crystal	symmetry	case	method	remark	result
single Al adatom on a MoSe2 monolayer	-	-	GGA-PBEsol	the same calculation in r2SCAN+rVV10 missed its lab check on barriers; the program warned about an electronic state	E_d (hopping, easiest direction) 0.267 eV
Ir(C2H4)2(acac) adsorbed on Ir(211) precovered with 2.2 B per nm²	-	1.82 nm² cell, acac: acetylacetonate	optB88-vdW//rev-vdW-DF2	the same calculation in rev-vdW-DF2 missed its lab check on clean surfaces; it may split as it lands	adsorption energy (negative values indicate binding) -3.07 eV; shift in adsorption energy vs. the clean surface (positive if weaker) 0.03 eV
corundum (Al2O3)	-	Ga–Ga complex (Ga_{Al}–Ga_{Al}), charge -1, spin 1/2, about C1 symmetry, nucleus: Al with 6 O at 1.80 to 1.99 Å, 3.72 Å from the atom with the most spin	PBEsol on HSE06 geometries	this charge is never the stable one	e²qQ/h of ²⁷Al -4.75 MHz; integrated spin magnetization in the atom's Voronoi volume 0.004 electrons
B2H6 on non-crystalline HfO2 with 6.7 F per nm²	-	intact molecule, surface coverage 0.84 nm^-2	RPBE-D3//r2SCAN+rVV10	not checked against measurements; one small patch, and a learned potential made the glass; the surface is metastable, as it has a lower form	E_ads (negative for stable adsorption) -0.44 eV
bare Al(111)	-	ordered monolayer of the sulfonic acid C10H5F17O3S (R-SO3H → RSO3* + ½ H2, R = 1H,1H,2H,2H-perfluorodecyl), 2.42 molecules per nm², 1 per cell	rev-vdW-DF2	this kind of calculation missed its lab check	SAM thickness (uncoated surface's top atom to molecules' top atom, H atoms excluded) 11.4 angstrom
cubic C	Fd-3m, no. 227	B–C complex (B_{C}–C_{i}), q = 0, S = 1/2, approximate Cs symmetry	DD-PBE0 on HSE06 geometries	-	summed spin population Σρ(B) 0.01 electrons; summed spin population Σρ(C) 0.99 electrons
Ni(cyclo[C(CHCH3)CHCHCHCH])(EtCp) adsorbed on Ni/Si-terminated NiSi(111) precovered with 1.3 (EtCp) per nm²	-	lateral cell area: 1.54 nm²	optB88-vdW//rev-vdW-DF2	the same calculation in rev-vdW-DF2 missed its lab check on clean surfaces; an adsorbed state may be short-lived	shift in adsorption energy vs. the clean surface (positive if weaker) 0.42 eV
the reaction Si3H8* → SiH3SiHSiH3* + H* on Si-terminated NbSi2(10-12) precovered with 9.1 Cl per nm²	-	1.53 nm² cell	RPBE//rev-vdW-DF2	the layer has a lower arrangement that the search missed; the barrier may be too high, as the path starts above the reactants' lowest state; the surface itself rearranges; the layer rearranges into a higher form than its reference, and a lower one may exist; the search may have missed a lower arrangement of the layer; may include a further rebuilding of the surface	transition-state energy referenced to the vapour-phase reactant 3.05 eV
MFM capacitor at V = 0 (film: Pca21 HfO2 (001), both electrodes: W (110))	-	8 cation planes thick, bcc W strained to fit the film, abrupt single-domain model, polarization counted from cubic fluorite, polarized from bottom to top, with one O moved from the film's outermost layer into the electrode at the bottom interface, one per 79 Å², neutral cell, planes counted from the interface that the polarization points away from	r2SCAN+rVV10	not checked against measurements	mean QTAIM charge of the cations in cation plane 7 2.65 e; mean QTAIM charge of the cations in cation plane 8 2.28 e
adsorbate-free Co(0001)	-	reaction F* + SiF3* → SiF4 (ligand's removal by a reducing agent's fragment; following SiF4 → SiF3* + F*; the grafted Si is bonded to one Co of the surface), lateral cell area of 0.84 nm²	transition-state theory on RPBE//r2SCAN+rVV10	not checked against measurements	log10(k/s⁻¹) at 100 °C 5.0; log10(k/s⁻¹) at 200 °C 6.6; log10(k/s⁻¹) at 300 °C 7.6; log10(k/s⁻¹) at 400 °C 8.4
isolated Au adatom at the B-type step (triangular microfacet) on Re(0001)	-	-	transition-state theory on PBEsol with r2SCAN+rVV10's prefactor	the same calculation in r2SCAN+rVV10 missed its lab check on barriers	hopping rate per path for step descent at 25 °C 2.7e+09 s⁻¹; hopping rate per path for step descent at 100 °C 8.3e+09 s⁻¹; hopping rate per path for step descent at 250 °C 2.9e+10 s⁻¹
Si(100)-(2×1):H,OH with one of each on every dimer and all OH along the same edge of the row	-	surface Si atom (bonded to H and 2 Si, and to C of the adsorbate; 1.4 Å below the adsorbate-free surface's top heavy atom) beside reacted COS (inserted into a surface Si-Si bond), adsorbed at a surface density of 0.85 × 10¹⁴ per cm²	HSE06 ΔSCF on r2SCAN+rVV10 geometries	its lab check passed, but had no case like this; the surface is metastable, as it has a lower form; other products may be lower	Si 2p3/2 binding energy (referenced to the vacuum level of the adsorbate-free surface, calibrated to one measured line) 104.24 eV; Si 2p3/2 binding energy shift relative to the substrate peak 0.56 eV